At the DD-RSH-CAM level, Er at the In position in rhombohedral indium gallium zinc oxide in R3m, no. 160 shows a minimum Er–O interatomic distance in charge state +2 of 2.14 Å, a displacement of Er from the lattice site in charge state +2 of 0.38 Å, a minimum Er–O interatomic distance in charge state +1 of 2.25 Å, a displacement of Er from the lattice site in charge state +1 of 0.13 Å, a minimum Er–O interatomic distance in charge state 0 of 2.25 Å and a displacement of Er from the lattice site in charge state 0 of 0.15 Å.
At the RPBE level, a lone aluminum adatom at an A step on Al(111) whose edge has cobalt in every second site (remark: the same calculation in r2SCAN+rVV10 missed its lab check on barriers; the adatom is metastable, as it's lower once it enters or rearranges the surface; it may sink or react before it hops; probably depends on the cell's size; the clean slab's structure differs between functionals; the added element's arrangement is assumed) shows an Ed for hopping along the lower side of the step edge of 0.467 eV.
At the transition-state theory on ωB97M-V//r2SCAN+rVV10 level, the reaction AsH3 → AsH2* + H* (with the H going to the surface's O, opening one of the surface's Si-O bonds) on methylated amorphous SiO2 (a model of SiOCH), with 2.8 Si-CH3 and 1.4 OH per nm² (1.45 nm² cell, gas at 10 Pa) (remark: r2SCAN+rVV10 missed its lab check on sticking probabilities; a lower path may exist; one patch of a glass that a learned potential made; the product can fall back, so it assumes a further step that takes 1 s; the slab may have a lower form; with estimated vibrations) shows a log10 of the net turnover frequency in s⁻¹ at 150 °C, neglecting competing reactions of -29.4, a log10 of the net turnover frequency in s⁻¹ at 250 °C, neglecting competing reactions of -26.3, a log10 of the net turnover frequency in s⁻¹ at 350 °C, neglecting competing reactions of -24.2 and a log10 of the net turnover frequency in s⁻¹ at 450 °C, neglecting competing reactions of -22.7.
At the HSE06 ΔSCF on r2SCAN+rVV10 geometries level, an F atom (bonded to S, and to Hf of the surface) of intact adsorbed SF6 on HfO2(-111) (monoclinic, clean surface) (coverage 0.76 per nm²) (remark: not checked against measurements; less sure, as electrons probably drifted into a level that the hole pulls down) shows a F 1s CLS vs. S-bonded F in gas-phase SF6 of -0.68 eV.
According to r2SCAN with a full core hole, an O atom (of a hydroxyl; neighbours Zn at 1.97 Å (which has 4 O), In at 2.13 Å (6 O); H at 0.986 Å; 0.99 Å from the defect) at interstitial H (charge +1; as a hydroxyl; nearest metals Zn at 2.6 Å, In at 2.6 Å, In at 2.8 Å, Zn at 2.8 Å and Ga at 3.0 Å) in amorphous In-Ga-Zn-O (In:Ga:Zn = 1:1:2) (remark: such values missed their lab check; a learned potential made the glass) has a shift in the O K-edge absorption threshold with respect to the same atom without the defect of 1.53 eV and a defect-induced shift of the same atom's O K-edge absorption centroid of 1.24 eV.
According to r2SCAN-D4//ωB97X-D3(BJ), the gas-phase reaction Si(CH3)3(OCH3) + cyclo[OSiH2OSiH2] → Si(CH3)3(OSiH2OSiH2OCH3) (second reactant: a molecular model of a siloxane ring of two Si; surface modeled: silica) (remark: not checked against measurements) has a 298 K activation enthalpy for the singlet channel measured from the separated-reactant asymptote of 25.1 kJ/mol.
According to r2SCAN meta-GGA, an unsupported (100) film with a thickness of 1.1 nm, made of cubic Mo in Im-3m (7 atomic layers) (remark: magnetic here, unlike the bulk, perhaps spuriously; functionals differ widely on its moments) has a maximum magnetic moment per atomic site of 0.55 Bohr magnetons, a minimum atomic magnetic moment m_min (negative when opposite to the largest moment) of -0.18 Bohr magnetons and a signed sum of atomic magnetic moments in the 7-atom cell of 0.95 Bohr magnetons.
At the LAK on r2SCAN geometries level, an O atom (bonded to 1 In and 2 Ga; 3.10 Å from the defect) at an O vacancy holding one H (charge -1; as H on metal; the missing O was bonded to 1 In and 2 Ga; nearest metals Ga at 1.9 Å, In at 2.0 Å, Ga at 2.4 Å, Ga at 3.4 Å and Ga at 3.6 Å) in amorphous In-Ga-O with In:Ga = 1:5 (remark: such values missed their lab check; a learned potential made the glass; metals trap two of the electrons, and in HSE06 such forms are almost never as stable as charge +1) shows a nuclear quadrupole coupling constant C_Q of ¹⁷O of 4.52 MHz.
At the PBE0-D3(BJ)//ωB97X-D3(BJ) level, the formation of the Au(N2)⁺/Cl⁻ ion pair (cation rearranged) in electron collisions with free AuCl(N2) molecules (remark: not checked against measurements) shows a thermodynamic threshold (T = 0 K) of 8.76 eV.
According to rev-vdW-DF2, the reaction vtms* → Si(CH3)3* + CH2CH* on Al-terminated θ-CuAl2(001) (vtms: vinyltrimethylsilane, SiC5H12) (remark: this method missed its lab check) has an energy barrier for the surface reaction from the adsorbed initial state of 1.16 eV and a transition-state energy referenced to the vapor-phase reactant of -0.32 eV.
At the scalar-relativistic MP2 level, a neutral As atom interacting with a neutral Lu atom in vacuum (lowest electronic state found, relative to the separate atoms) (remark: not checked against measurements) shows an interatomic potential at 2 Å of -1.085 eV and an interatomic potential at 2.2 Å of -2.617 eV.
At the r2SCAN with a full core hole level, an O atom (neighbours Zn at 2.00 Å (which has 4 O), In at 2.09 Å (6 O), In at 2.10 Å (5 O)) in amorphous In-Ga-Zn-O (In:Ga:Zn = 2:1:2) (defect-free, quenched sample 1, 1 eV broadening, energy scale calibrated to ZnO's measured peak) (remark: such values missed their lab check; a learned potential made the glass) shows a rising-edge energy at 0.25 Mb in the O K-edge absorption spectrum of 530.99 eV, a center of gravity of the O K-edge absorption from 528 to 548 eV of 538.22 eV, a photon energy of the 1st of 3 absorption maxima at the oxygen K edge of 533.1 eV, a hν at the 2nd of 3 O K-edge absorption maxima of 537.3 eV and an O K-edge XAS peak energy E_peak (3rd of 3) of 542.7 eV.